o-Hf0.5Zr0.5O2(100)/a-SiO2 heterostructure, Zr atom (bonded to 6 O at 2.01 to 2.36 Å; 2.2 Å from the defect's centre; 3.7 Å into the orthorhombic Hf0.5Zr0.5O2 from the interface) at an O vacancy (charge 0; 1.8 Å into the orthorhombic Hf0.5Zr0.5O2 from the interface) in a stack by PBEsol ΔSCF on HSE06 geometries (remark: atoms' shifts narrowly missed their lab check; one small model of the interface; the alloy is an ordered stand-in) -> core-level Zr 3d binding-energy shift (relative to the mean line inside the orthorhombic Hf0.5Zr0.5O2 without the defect) -0.98 eV, initial-state part of the Zr 3d shift (relative to the mean line inside the orthorhombic Hf0.5Zr0.5O2 without the defect) -0.60 eV, final-state (screening) component of the Zr 3d binding-energy shift with respect to the mean peak position inside the orthorhombic Hf0.5Zr0.5O2 without the defect -0.38 eV